Li2SiAs2 (Ibam, #72) / r2SCAN+SOC / r²SCAN bandgap including SOC 0.66 eV